crystal  space group  theory  result
NiPtCu8  P2/m  PBEsol  theoretical bandgap energy 0.00 eV
HfVS2Te2  P-3m1  rVV10+SOC  net magnetic moment μ 0.22 μ_B/atom
TiRbFrCl6  F-43m  PBEsol  average electron effective mass 2.43 m_0
InCo2Mn  Fm-3m  LDA  N(E) within ~0.2 eV of EF 0.689 states/eV per atom; ⟨vF⟩ 1.949 10⁵ m/s; spin polarization near EF 62.03 %; largest local magnetic moment (spin contribution) 2.701 Bohr magnetons
Be4HgSe4Te  Imm2  PBEsol  transverse elastic wave velocity in the polycrystal 2.584 km/s; Debye temperature from elastic wave velocities 315.6 K
RuNbTi3  R3m  WC  N(E) within ~0.4 eV of EF 1.098 states/eV per atom
Sr3InO  Pm-3m  PBEsol  ν_VRH 0.314
CoRh4  C2/m  LDA  net magnetic moment μ 0.34 μ_B/atom